{"formula": "c-BN", "case": "(Mg_B–Mg_B) defect complex, charge 0, spin 1, about C2v symmetry, nucleus: B with 4 N at 1.50 to 1.63 Å, 3.44 Å from the atom with the most spin, mean of 2 alike", "xc": "hybrid DFT (HSE06)", "remark": "probably depends on the cell's size; in a test radical the isotropic part was over 25% off the all-electron value", "isotropic ¹¹B hyperfine coupling constant [MHz]": -5.83, "axial part b of the boron-11 hyperfine tensor (where A∥ = a + 2b) [MHz]": 0.44}